## hexagonal ILa<sub>2</sub>P [P6<sub>3</sub>/mmc]
r2SCAN+rVV10 results
energy of formation: -1.70 eV per atom